Task: estimate the r²SCAN result for Cu<sub>3</sub>MgSi<sub>2</sub> (space group Immm, #71).
Answer: states at the Fermi level per eV per atom of its element (Cu 3d) 0.11 and states at the Fermi level per eV per atom of its element (Si 3p) 0.47

Task: estimate the r²SCAN result for RhMgCa (space group Imma, #74).
Answer: states at the Fermi level per eV per atom of its element (Ca 3d) 0.34 and states at the Fermi level per eV per atom of its element (Rh 4d) 0.41

Q: What does r²SCAN give for Ti<sub>6</sub>SiSb<sub>2</sub> (space group P-62m, #189)?
A: The states at the Fermi level per eV per atom of its element (Ti 3d) is 0.56, the states at the Fermi level per eV per atom of its element (Si 3p) is 0.046, the states at the Fermi level per eV per atom of its element (Sb 5s) is 0.003 and the states at the Fermi level per eV per atom of its element (Sb 5p) is 0.039.

Task: estimate the r²SCAN result for Co<sub>2</sub>Ni<sub>3</sub>Se<sub>8</sub> (space group C2/m, #12).
Answer: states at the Fermi level per eV per atom of its element (Ni 3d) 0.59, states at the Fermi level per eV per atom of its element (Co 3d) 0.34 and states at the Fermi level per eV per atom of its element (Se 4p) 0.35

Task: estimate the r²SCAN result for GaZnMg<sub>2</sub> (space group Amm2, #38).
Answer: states at the Fermi level per eV per atom of its element (Zn 3d) 0.006, states at the Fermi level per eV per atom of its element (Ga 4s) 0.056 and states at the Fermi level per eV per atom of its element (Ga 4p) 0.44

Q: What does r²SCAN give for Pd<sub>2</sub>Mg<sub>4</sub>Sr (space group P4<sub>2</sub>/mnm, #136)?
A: The states at the Fermi level per eV per atom of its element (Sr 4d) is 0.66 and the states at the Fermi level per eV per atom of its element (Pd 4d) is 0.12.

Q: What does r²SCAN give for AuCu3-type Pd<sub>3</sub>Pu (space group Pm-3m, #221)?
A: The states at the Fermi level per eV per atom of its element (Pu 6d) is 0.30, the states at the Fermi level per eV per atom of its element (Pu 5f) is 2.04 and the states at the Fermi level per eV per atom of its element (Pd 4d) is 0.16.

Task: estimate the r²SCAN result for Pt<sub>6</sub>MoV (space group C2/m, #12).
Answer: states at the Fermi level per eV per atom of its element (V 3d) 0.89, states at the Fermi level per eV per atom of its element (Mo 4d) 0.87 and states at the Fermi level per eV per atom of its element (Pt 5d) 0.35